When Ru₂LaSi₂B in P4/mmm is calculated with PBEsol, the lowest optical phonon frequency at Γ (imaginary shown as negative) is 112.6 cm⁻¹, the ab-plane electron-phonon resistivity at 300 K is 36.37 micro-ohm cm, the phonon resistivity ρph parallel to c at T = 300 K is 15.61 micro-ohm cm, the λ is 0.374 and the mean free path of electrons at 300 K is 6.972 nm.